Computed values

amorphous In-Ga oxide (In:Ga = 1:5), O atom (neighbours Ga at 1.78 Å (which has 4 O), Ga at 1.86 Å (5 O); 2.41 Å from the defect) at an O vacancy (charge +2; the missing O was bonded to 3 Ga; nearest metals Ga at 1.9 Å, Ga at 2.2 Å, Ga at 2.8 Å, Ga at 3.0 Å and Ga at 3.3 Å), 1 eV broadening, energy scale calibrated to ZnO's measured peak by r2SCAN with half a core hole (remark: such values missed their lab check; a learned potential made the glass; includes a lasting rearrangement of the glass) → E$_{onset}$ (O K-edge, σ = 0.25 Mb) 532.09 eV, centre of gravity of the oxygen K-edge X-ray absorption spectrum over 528–548 eV 538.63 eV, O K-edge NEXAFS peak position (1st of 3) 534.4 eV, O K-edge absorption peak energy (2nd of 3 peaks) 537.3 eV, energy of the 3rd of 3 peaks in the O K-edge XAS spectrum 543.6 eV
non-crystalline In–Ga–Zn oxide with [In]:[Ga]:[Zn] = 2:1:3, O atom (neighbours Zn at 2.00 Å (which has 4 O), In at 2.09 Å (5 O), In at 2.10 Å (5 O), Zn at 2.14 Å (5 O)), defect-free quenched configuration #7, spectral broadening 1 eV, measured ZnO peak used as the energy calibration standard by LAK with a full core hole on r2SCAN geometries (remark: such values missed their lab check; a learned potential made the glass) → E$_{onset}$ (O K-edge, σ = 0.25 Mb) 531.59 eV, centre of gravity of the oxygen K-edge X-ray absorption spectrum over 528–548 eV 538.36 eV, O K-edge NEXAFS peak position (1st of 3) 533.7 eV, O K-edge absorption peak energy (2nd of 3 peaks) 537.8 eV, energy of the 3rd of 3 peaks in the O K-edge XAS spectrum 542.3 eV
amorphous Ga-Zn oxide (Ga:Zn = 2:1), O atom (neighbours Ga at 1.83 Å (which has 4 O), Ga at 1.84 Å (4 O), Zn at 1.94 Å (4 O); 2.25 Å from the defect) at an O vacancy (charge 0; the missing O was bonded to 2 Ga and 1 Zn; nearest metals Ga at 1.4 Å, Ga at 1.7 Å, Zn at 2.3 Å, Ga at 3.1 Å and Ga at 3.1 Å), 1 eV broadening, energy scale calibrated to ZnO's measured peak by r2SCAN with half a core hole (remark: such values missed their lab check; a learned potential made the glass) → E$_{onset}$ (O K-edge, σ = 0.25 Mb) 532.74 eV, centre of gravity of the oxygen K-edge X-ray absorption spectrum over 528–548 eV 539.36 eV, O K-edge NEXAFS peak position (1st of 2) 537.2 eV, O K-edge absorption peak energy (2nd of 2 peaks) 545.7 eV
amorphous InGaZnO4 of low density (4.75 g/cm³), O atom (neighbours Ga at 1.99 Å (which has 5 O), Ga at 2.00 Å (5 O), In at 2.22 Å (5 O), In at 2.27 Å (6 O)), defect-free, quenched sample 5, 1 eV broadening, energy scale calibrated to ZnO's measured peak by LAK with a full core hole on r2SCAN geometries (remark: such values missed their lab check; a learned potential made the glass) → E$_{onset}$ (O K-edge, σ = 0.25 Mb) 531.79 eV, centre of gravity of the oxygen K-edge X-ray absorption spectrum over 528–548 eV 538.60 eV, O K-edge NEXAFS peak position (1st of 3) 534.7 eV, O K-edge absorption peak energy (2nd of 3 peaks) 537.9 eV, energy of the 3rd of 3 peaks in the O K-edge XAS spectrum 539.8 eV
non-crystalline In–Ga–Zn oxide with [In]:[Ga]:[Zn] = 4:1:1, O atom (neighbours Zn at 1.99 Å (which has 4 O), In at 2.14 Å (5 O), In at 2.23 Å (6 O), In at 2.34 Å (6 O)), defect-free quenched configuration #6, spectral broadening 1 eV, measured ZnO peak used as the energy calibration standard by r2SCAN with a full core hole (remark: such values missed their lab check; a learned potential made the glass) → E$_{onset}$ (O K-edge, σ = 0.25 Mb) 531.47 eV, centre of gravity of the oxygen K-edge X-ray absorption spectrum over 528–548 eV 538.07 eV, O K-edge NEXAFS peak position (1st of 3) 533.2 eV, O K-edge absorption peak energy (2nd of 3 peaks) 536.9 eV, energy of the 3rd of 3 peaks in the O K-edge XAS spectrum 538.9 eV
non-crystalline In-Ga oxide of metal composition In:Ga = 2:1, O atom (of a hydroxyl; neighbours In at 2.15 Å (which has 6 O), In at 2.16 Å (6 O); H at 0.969 Å; 0.97 Å from the defect) at interstitial H (charge +1; as a hydroxyl; nearest metals In at 2.5 Å, In at 2.6 Å, In at 2.8 Å, Ga at 2.9 Å and In at 3.0 Å), 1 eV smearing, energy calibration from the experimental ZnO peak position by r2SCAN with half a core hole (remark: such values missed their lab check; a learned potential made the glass; includes a lasting rearrangement of the glass) → E$_{onset}$ (O K-edge, σ = 0.25 Mb) 533.49 eV, centre of gravity of the oxygen K-edge X-ray absorption spectrum over 528–548 eV 539.83 eV, O K-edge NEXAFS peak position (1st of 3) 536.7 eV, O K-edge absorption peak energy (2nd of 3 peaks) 540.9 eV, energy of the 3rd of 3 peaks in the O K-edge XAS spectrum 546.0 eV
non-crystalline Ga-Zn oxide of metal composition Ga:Zn = 1:2, O atom (neighbours Ga at 1.86 Å (which has 4 O), Zn at 1.93 Å (4 O), Zn at 1.95 Å (4 O)), defect-free quenched configuration #4, spectral broadening 1 eV, measured ZnO peak used as the energy calibration standard by LAK with a full core hole on r2SCAN geometries (remark: such values missed their lab check; a learned potential made the glass) → E$_{onset}$ (O K-edge, σ = 0.25 Mb) 532.20 eV, centre of gravity of the oxygen K-edge X-ray absorption spectrum over 528–548 eV 538.47 eV, O K-edge NEXAFS peak position (1st of 4) 533.8 eV, O K-edge absorption peak energy (2nd of 4 peaks) 535.1 eV, energy of the 3rd of 4 peaks in the O K-edge XAS spectrum 537.7 eV, X-ray absorption peak energy E$_{p}$ (O K edge, 4th of 4 peaks) 543.2 eV
non-crystalline In–Ga–Zn oxide with [In]:[Ga]:[Zn] = 1:4:1, hydroxyl's O at interstitial H (charge +1) by r2SCAN with a full core hole (remark: such values missed their lab check; a learned potential made the glass; some sites include a lasting rearrangement of the glass) → O K-edge onset (σ = 0.25 Mb, 1 eV broadening, calibrated to expt. ZnO peak, avg. of 32 sites) 533.79 eV, onset energy E$_{onset}$ of the O K absorption edge at 0.25 Mb (smallest of 32 site values, 1 eV broadening, calibrated against the measured ZnO peak) 532.87 eV, highest site-resolved O K-edge NEXAFS onset (32 sites, threshold of 0.25 Mb, spectra broadened by 1 eV and calibrated to the experimental peak of ZnO) 534.38 eV, 1σ width of the distribution of O K-edge absorption onset energies over 32 sites 0.31 eV, onset energy E$_{onset}$ of the O K absorption edge at 0.25 Mb (average of the 7 sites with a first coordination shell of 2 Ga, 1 eV broadening, calibrated against the measured ZnO peak) 533.97 eV, mean O K-edge absorption threshold energy over the 6 sites coordinated to 1 Ga and 1 Zn (defined at 0.25 Mb, 1 eV broadening, energy axis calibrated on the measured ZnO peak) 533.90 eV
non-crystalline In-Zn oxide of metal composition In:Zn = 5:1, O atom (neighbours Zn at 1.89 Å (which has 4 O), In at 2.07 Å (5 O), In at 2.14 Å (5 O), In at 2.34 Å (4 O); 2.79 Å from the defect) at an O vacancy (charge 0; the missing O was bonded to 3 In; nearest metals In at 1.5 Å, In at 1.9 Å, In at 2.7 Å, In at 2.8 Å and Zn at 2.9 Å), 1 eV smearing, energy calibration from the experimental ZnO peak position by LAK with a full core hole on r2SCAN geometries (remark: such values missed their lab check; a learned potential made the glass) → E$_{onset}$ (O K-edge, σ = 0.25 Mb) 531.36 eV, centre of gravity of the oxygen K-edge X-ray absorption spectrum over 528–548 eV 538.56 eV, O K-edge NEXAFS peak position (1st of 2) 534.8 eV, O K-edge absorption peak energy (2nd of 2 peaks) 538.1 eV
non-crystalline In–Ga–Zn oxide with [In]:[Ga]:[Zn] = 1:2:1, O atom (neighbours Ga at 1.84 Å (which has 4 O), Zn at 2.00 Å (4 O), In at 2.07 Å (6 O)), defect-free quenched configuration #6, spectral broadening 1 eV, measured ZnO peak used as the energy calibration standard by r2SCAN with half a core hole (remark: such values missed their lab check; a learned potential made the glass) → E$_{onset}$ (O K-edge, σ = 0.25 Mb) 531.87 eV, centre of gravity of the oxygen K-edge X-ray absorption spectrum over 528–548 eV 538.85 eV, O K-edge NEXAFS peak position (1st of 5) 534.3 eV, O K-edge absorption peak energy (2nd of 5 peaks) 535.8 eV, energy of the 3rd of 5 peaks in the O K-edge XAS spectrum 539.8 eV, X-ray absorption peak energy E$_{p}$ (O K edge, 4th of 5 peaks) 542.0 eV
amorphous In-Ga-Zn oxide (In:Ga:Zn = 2:1:1), O atom (of a hydroxyl; neighbours Zn at 2.00 Å (which has 4 O), In at 2.26 Å (5 O), In at 2.40 Å (5 O); H at 0.983 Å; 0.98 Å from the defect) at interstitial H (charge +1; as a hydroxyl; nearest metals Zn at 2.6 Å, In at 2.7 Å, In at 3.0 Å, In at 3.0 Å and In at 3.0 Å), 1 eV broadening, energy scale calibrated to ZnO's measured peak by r2SCAN with half a core hole (remark: such values missed their lab check; a learned potential made the glass; includes a lasting rearrangement of the glass) → E$_{onset}$ (O K-edge, σ = 0.25 Mb) 533.03 eV, centre of gravity of the oxygen K-edge X-ray absorption spectrum over 528–548 eV 539.96 eV, O K-edge NEXAFS peak position (1st of 2) 539.8 eV, O K-edge absorption peak energy (2nd of 2 peaks) 545.6 eV
non-crystalline Ga-Zn oxide of metal composition Ga:Zn = 1:1, O atom (neighbours Ga at 1.84 Å (which has 4 O), Zn at 1.92 Å (4 O), Zn at 2.01 Å (4 O)), defect-free quenched configuration #6, spectral broadening 1 eV, measured ZnO peak used as the energy calibration standard by r2SCAN with a full core hole (remark: such values missed their lab check; a learned potential made the glass) → E$_{onset}$ (O K-edge, σ = 0.25 Mb) 532.08 eV, centre of gravity of the oxygen K-edge X-ray absorption spectrum over 528–548 eV 538.51 eV, O K-edge NEXAFS peak position (1st of 2) 533.9 eV, O K-edge absorption peak energy (2nd of 2 peaks) 537.4 eV
non-crystalline In–Ga–Zn oxide with [In]:[Ga]:[Zn] = 1:3:2, O atom (of a hydroxyl; neighbours Zn at 2.08 Å (which has 4 O), Zn at 2.08 Å (4 O), In at 2.17 Å (6 O); H at 0.987 Å; 0.99 Å from the defect) at interstitial H (charge +1; as a hydroxyl; nearest metals Zn at 2.5 Å, Zn at 2.5 Å, In at 2.6 Å, In at 2.7 Å and In at 2.8 Å), 1 eV smearing, energy calibration from the experimental ZnO peak position by r2SCAN with half a core hole (remark: such values missed their lab check; a learned potential made the glass) → E$_{onset}$ (O K-edge, σ = 0.25 Mb) 533.92 eV, centre of gravity of the oxygen K-edge X-ray absorption spectrum over 528–548 eV 539.88 eV, O K-edge NEXAFS peak position (1st of 2) 536.6 eV, O K-edge absorption peak energy (2nd of 2 peaks) 539.0 eV
non-crystalline In-Zn oxide of metal composition In:Zn = 2:1, O atom (neighbours Zn at 1.96 Å (which has 5 O), In at 2.07 Å (5 O), In at 2.25 Å (6 O), In at 2.30 Å (6 O)), defect-free quenched configuration #5, spectral broadening 1 eV, measured ZnO peak used as the energy calibration standard by r2SCAN with half a core hole (remark: such values missed their lab check; a learned potential made the glass) → E$_{onset}$ (O K-edge, σ = 0.25 Mb) 531.50 eV, centre of gravity of the oxygen K-edge X-ray absorption spectrum over 528–548 eV 538.55 eV, O K-edge NEXAFS peak position (1st of 4) 534.8 eV, O K-edge absorption peak energy (2nd of 4 peaks) 538.8 eV, energy of the 3rd of 4 peaks in the O K-edge XAS spectrum 542.8 eV, X-ray absorption peak energy E$_{p}$ (O K edge, 4th of 4 peaks) 545.2 eV
non-crystalline In-Zn oxide of metal composition In:Zn = 1:2, O atom (of a hydroxyl; neighbours Zn at 2.02 Å (which has 4 O), In at 2.15 Å (6 O), In at 2.26 Å (6 O); H at 1.003 Å; 1.0 Å from the defect) at interstitial H (charge +1; as a hydroxyl; nearest metals Zn at 2.2 Å, Zn at 2.5 Å, In at 2.6 Å, In at 2.6 Å and In at 2.8 Å), 1 eV smearing, energy calibration from the experimental ZnO peak position by LAK with a full core hole on r2SCAN geometries (remark: such values missed their lab check; a learned potential made the glass) → E$_{onset}$ (O K-edge, σ = 0.25 Mb) 533.59 eV, centre of gravity of the oxygen K-edge X-ray absorption spectrum over 528–548 eV 539.72 eV, O K-edge NEXAFS peak position (1st of 2) 535.0 eV, O K-edge absorption peak energy (2nd of 2 peaks) 539.1 eV
non-crystalline In–Ga–Zn oxide with [In]:[Ga]:[Zn] = 2:3:1, O atom (neighbours Ga at 1.85 Å (which has 4 O), Ga at 1.88 Å (5 O), In at 2.14 Å (5 O)), quenched structure 2 without defects, reorganized into a lower-energy form, spectrum broadened by 1 eV, energy scale aligned using the measured ZnO peak by r2SCAN with half a core hole (remark: such values missed their lab check; a learned potential made the glass) → E$_{onset}$ (O K-edge, σ = 0.25 Mb) 531.97 eV, centre of gravity of the oxygen K-edge X-ray absorption spectrum over 528–548 eV 539.30 eV, O K-edge NEXAFS peak position (1st of 3) 534.0 eV, O K-edge absorption peak energy (2nd of 3 peaks) 539.6 eV, energy of the 3rd of 3 peaks in the O K-edge XAS spectrum 546.5 eV